DFT results

[TPSS] orthorhombic IrTiO₄ (space group Cmmm), uniaxial [001] strain of +1%: computed E_g = 0.00 eV
[DFT-PBEsol] trigonal ordered W₀.₅Mo₀.₅N (space group P-3m1), +1.6% isotropic strain within the (0001) plane: computed E_g = 0.00 eV
[optB88-vdW] rhombohedral HgCdC₂S₆ (space group R-3): computed E_g = 0.37 eV
[hybrid DFT (HSE06)] tetragonal TaScO₄ (space group P-4m2), fixed YTaO₄ cell: computed E_g = 4.08 eV